DFT results

Li4Nb3Mn3Te2O16 in Cm, neutral Mn-on-Li antisite (site 4 of 4), 28-atom cell; PBEsol+U (remark: not the ground state); theoretical widest gap near the Fermi level: 1.517 eV; theoretical gap between filled and empty levels: 0.113 eV